DFT results

compound  case  theory  remark  ΔE‡ (from the adsorbed state) [eV]  ΔETS (vs. separated reactants) [eV]  final-state energy with products adsorbed, relative to reactants at infinite separation [eV]  ΔE_rxn (separated reactants → separated products) [eV]  ΔE_rxn (separated reactants → separated products, surface annealed) [eV]  ΔE_des (gaseous product) [eV]
OH-terminated amorphous SiO₂ (4.1 OH nm⁻²)  reaction CH3O3S* + H2O → MeSO3H + OH* at a full inhibitor layer of methanesulfonic acid (bound by MeSO3H + OH* → CH3SO3* + H2O; 3.4 per nm²), supercell area of 1.45 nm²  rev-vdW-DF2//r²SCAN+rVV10  r2SCAN+rVV10 missed its lab check on layers' densities and losses; one patch of a glass that a learned potential made; the slab has a lower form  0.97  0.43  -0.15  0.43  0.18  0.58